Simulation summary

Compound  Symmetry  Case  Method  d_min(Si-Si) at the first peak of stress, over neighbour pairs of the unstrained structure [angstrom]  Longest Si-Si distance among the unstrained crystal's neighbours, at the first peak of stress [angstrom]
NiSi  Pnma  MnP-type structure, axes b < a < c, in biaxial tension in (010), equal strains in the plane, free along its normal  DFT-r2SCAN  2.63  2.63